crystal & case & functional & remark & result \\
\hline
amorphous In-Ga oxide (In:Ga = 1:2) & O atom (bonded to 1 In and 2 Ga; 1.80 Å from the defect) at interstitial H (charge +1; as a hydroxyl; nearest metals Ga at 2.3 Å, In at 2.5 Å, In at 2.5 Å, Ga at 2.7 Å and Ga at 2.9 Å) & DFT (r2SCAN) & such values missed their lab check; a learned potential made the glass & quadrupole coupling C_Q of ¹⁷O -4.60 MHz; field-gradient asymmetry η 0.57 \\
amorphous Ga2O3 & O atom (bonded to 3 Ga; 3.62 Å from the defect) at an O vacancy holding one H (charge -1; as H on metal; the missing O was bonded to 3 Ga; nearest metals Ga at 1.1 Å, Ga at 1.6 Å, Ga at 2.5 Å, Ga at 3.1 Å and Ga at 3.4 Å) & LAK on r²SCAN geometries & such values missed their lab check; a learned potential made the glass; metals trap two of the electrons, and in HSE06 such forms are almost never as stable as charge +1 & quadrupole coupling C_Q of ¹⁷O 5.64 MHz \\
amorphous In-Ga-Zn-O (In:Ga:Zn = 1:1:2) & O atom (bonded to 2 In, 1 Ga and 1 Zn; 2.99 Å from the defect) at an O vacancy (charge 0; the missing O was bonded to 1 In, 1 Ga and 2 Zn; nearest metals Zn at 1.8 Å, Ga at 2.1 Å, In at 2.5 Å, Zn at 2.6 Å and Zn at 2.9 Å) & HSE06 on r²SCAN geometries & such values missed their lab check; a learned potential made the glass & quadrupole coupling C_Q of ¹⁷O -2.86 MHz \\
amorphous phase of InGaZnO4 (270 K/ps quench) & O atom (bonded to 2 In and 1 Ga at 2.01 to 2.23 Å), undefected host, quenched structure no. 6 & DFT (r2SCAN) & such values missed their lab check; a learned potential made the glass & quadrupole coupling C_Q of ¹⁷O 1.54 MHz; field-gradient asymmetry η 0.59 \\
amorphous In-Ga-Zn-O (In:Ga:Zn = 1:2:1) & O atom (bonded to 2 In and 2 Ga; 3.66 Å from the defect) at an O vacancy holding one H (charge +1; as H on metal; the missing O was bonded to 1 In, 2 Ga and 1 Zn; nearest metals Ga at 1.8 Å, In at 2.0 Å, Ga at 2.5 Å, Zn at 2.6 Å and Ga at 3.7 Å) & HSE06 on r²SCAN geometries & such values missed their lab check; a learned potential made the glass & quadrupole coupling C_Q of ¹⁷O 2.38 MHz \\
indium gallium oxide (amorphous, 2 In per 1 Ga) & O atom (bonded to 3 In; 3.78 Å from the defect) at interstitial H (charge -1; as a hydroxyl; nearest metals Ga at 2.4 Å, In at 2.4 Å, Ga at 2.4 Å, In at 2.7 Å and Ga at 2.7 Å) & LAK on r²SCAN geometries & such values missed their lab check; a learned potential made the glass; the structure isn't a minimum in HSE06; metals trap two of the electrons, and in HSE06 such forms are almost never as stable as charge +1 & quadrupole coupling C_Q of ¹⁷O 4.55 MHz \\
indium zinc oxide (amorphous, 1 In per 3 Zn) & O atom (bonded to 1 In and 4 Zn; 2.94 Å from the defect) at an O vacancy (charge 0; the missing O was bonded to 2 In and 2 Zn; nearest metals Zn at 1.5 Å, In at 1.9 Å, In at 2.4 Å, Zn at 2.6 Å and Zn at 3.0 Å) & LAK on r²SCAN geometries & such values missed their lab check; a learned potential made the glass; it may ionize in a larger cell; includes a lasting rearrangement of the glass & quadrupole coupling C_Q of ¹⁷O 2.07 MHz \\
amorphous In-Ga-Zn-O (In:Ga:Zn = 1:3:2) & O atom (bonded to 2 Ga and 2 Zn; 3.55 Å from the defect) at an O vacancy holding one H (charge -1; as H on metal; the missing O was bonded to 2 In and 1 Ga; nearest metals Ga at 1.8 Å, In at 1.8 Å, In at 2.0 Å, Ga at 3.2 Å and Ga at 3.2 Å) & HSE06 on r²SCAN geometries & such values missed their lab check; a learned potential made the glass; it may ionize in a larger cell; metals trap two of the electrons, and in HSE06 such forms are almost never as stable as charge +1 & quadrupole coupling C_Q of ¹⁷O -2.25 MHz \\
amorphous In-Ga-Zn-O (In:Ga:Zn = 3:1:2) & O atom (bonded to 3 In and 1 Zn; 2.85 Å from the defect) at interstitial H (charge -1; as H on metal; nearest metals In at 1.8 Å, Ga at 2.2 Å, Zn at 2.3 Å, In at 3.1 Å and In at 3.3 Å) & DFT (r2SCAN) & such values missed their lab check; a learned potential made the glass; usually not the lowest form at this charge & quadrupole coupling C_Q of ¹⁷O -1.53 MHz; field-gradient asymmetry η 0.83 \\
amorphous In2O3 & O atom (bonded to 4 In; to 3 In without the defect; 2.86 Å from the defect) at interstitial H (charge -1; as H on metal; nearest metals In at 1.9 Å, In at 2.0 Å, In at 2.8 Å, In at 2.8 Å and In at 3.3 Å) & DFT (r2SCAN) & such values missed their lab check; a learned potential made the glass; usually not the lowest form at this charge & quadrupole coupling C_Q of ¹⁷O -3.74 MHz; field-gradient asymmetry η 0.80 \\
amorphous In-Ga-Zn oxide (In:Ga:Zn = 2:1:2) & O atom (bonded to 1 In and 3 Zn; 3.88 Å from the defect) at interstitial H (charge +1; as a hydroxyl; nearest metals Ga at 2.3 Å, Ga at 2.5 Å, Zn at 2.7 Å, Ga at 3.3 Å and In at 3.3 Å) & LAK on r²SCAN geometries & such values missed their lab check; a learned potential made the glass; includes a lasting rearrangement of the glass & quadrupole coupling C_Q of ¹⁷O -1.71 MHz \\
amorphous In-Ga-Zn-O (In:Ga:Zn = 10:1:1) & O atom (neighbours In at 2.03 Å (which has 4 O), In at 2.15 Å (5 O), In at 2.36 Å (6 O); 1.37 Å from the defect) at an O vacancy (charge +2; the missing O was bonded to 3 In; nearest metals In at 2.1 Å, In at 2.3 Å, In at 2.5 Å, In at 2.9 Å and In at 3.4 Å) & LAK on r²SCAN geometries & such values missed their lab check; a learned potential made the glass & quadrupole coupling C_Q of ¹⁷O -2.79 MHz; field-gradient asymmetry η 0.69 \\
amorphous In-Ga-Zn-O (In:Ga:Zn = 2:1:1) & O atom (bonded to 2 In, 1 Ga and 1 Zn at 1.88 to 2.29 Å), undefected host, quenched structure no. 2 & HSE06 on r²SCAN geometries & such values missed their lab check; a learned potential made the glass & quadrupole coupling C_Q of ¹⁷O 3.00 MHz \\
indium zinc oxide (amorphous, 1 In per 2 Zn) & O atom (bonded to 3 In and 1 Zn; 3.22 Å from the defect) at an O vacancy (charge 0; the missing O was bonded to 2 In and 2 Zn; nearest metals Zn at 1.7 Å, In at 1.8 Å, In at 2.1 Å, Zn at 2.9 Å and Zn at 3.5 Å) & LAK on r²SCAN geometries & such values missed their lab check; a learned potential made the glass; it may ionize in a larger cell; the sign means little, as η is near 1 & quadrupole coupling C_Q of ¹⁷O -1.68 MHz \\
indium gallium oxide (amorphous, 1 In per 1 Ga) & O atom (bonded to 3 In and 1 Ga; 3.37 Å from the defect) at interstitial H (charge +1; as a hydroxyl; nearest metals Ga at 2.4 Å, Ga at 2.5 Å, In at 2.5 Å, In at 2.6 Å and Ga at 3.1 Å) & LAK on r²SCAN geometries & such values missed their lab check; a learned potential made the glass & quadrupole coupling C_Q of ¹⁷O -2.81 MHz \\
amorphous In-Ga-Zn oxide (In:Ga:Zn = 2:3:1) & O atom (bonded to 2 In, 1 Ga and 1 Zn; 3.51 Å from the defect) at interstitial H (charge +1; as a hydroxyl; nearest metals Ga at 2.6 Å, Zn at 2.6 Å, Ga at 2.6 Å, Ga at 2.9 Å and Ga at 3.3 Å) & HSE06 on r²SCAN geometries & such values missed their lab check; a learned potential made the glass & quadrupole coupling C_Q of ¹⁷O -2.70 MHz \\